Calculated properties

Task: estimate the DFT-r2SCAN result for F on N's site next to In on Ga's site in wurtzite GaN (P63mc) (charge 0).
Answer: QTAIM charge of a single Ga atom 2.1 Å away from the defect centre 1.34 e, QTAIM charge of a single Ga atom 2.2 Å away from the defect centre 1.60 e, QTAIM charge of a single Ga atom 2.3 Å away from the defect centre 1.65 e, QTAIM charge of a single N atom 3.0 Å away from the defect centre -1.59 e, QTAIM charge of a single N atom 3.1 Å away from the defect centre -1.61 e and q_Bader(N) averaged over 4 atoms 3.2 Å from the defect center -1.61 e